Computed values

Ga₂PtCa [Cmcm] / SevenNet-0 (machine-learned potential) / V/N: 19.5 A^3/atom
ordered Mg₁.₅Cd₁.₅La₄Ge [I4/mmm] / r2SCAN / V/N: 29.7 A^3/atom